First-principles data

Calculations on PH adsorbed on the Si-terminated (10-11) surface of hexagonal MoSi2 with RPBE//rev-vdW-DF2 (remark: the same calculation in rev-vdW-DF2 missed its lab check) yield a formation energy ΔEf with respect to gaseous PH3 and H2 of -0.56 eV.
With HSE06 ΔSCF on r2SCAN geometries, we obtain for an In atom (with a share of the trapped electrons; neighbours O at 2.14, 2.17, 2.19 and 2.36 Å; nearest metal Zn at 2.94 Å; 1.86 Å from the defect) at an O vacancy (charge 0; the missing O was bonded to 1 In and 3 Zn; nearest metals Zn at 1.6 Å, Zn at 1.8 Å, In at 1.9 Å, Zn at 3.1 Å and Zn at 3.2 Å) in amorphous In-Zn oxide (In:Zn = 1:3) (remark: not checked against measurements; a learned potential made the glass; it may ionize in a larger cell) a XPS chemical shift ΔEb of the In 3d level relative to its mean in the defect-free film of -0.62 eV.
Calculations on an As–H defect pair (As_Si–H_i) in 4H-CSi (space group P63mc) (4H polytype, charge +1, spin 1/2, on the quasi-cubic site of Si, about Cs symmetry) with PBEsol on HSE06 geometries (remark: this charge is never the stable one) yield a total arsenic spin population of 0.32 electrons, a total carbon spin population of 0.39 electrons, a total hydrogen spin population of 0.11 electrons and a total silicon spin population of 0.18 electrons.
Calculations on the reaction GeH3C4H9(g) → GeH2C4H9* + H* (dissociative adsorption) at the two atoms of one dimer (bare Si and bare Si) on otherwise H-passivated Si(001)-(2 × 1) surface (2.36 nm² cell) with rev-vdW-DF2//r2SCAN+rVV10 (remark: not checked against measurements) yield an E(pre-reaction complex) − E(surface) − E(gas-phase reactant) of -0.65 eV and an E_rxn of the product vs. separated reactants of -2.52 eV.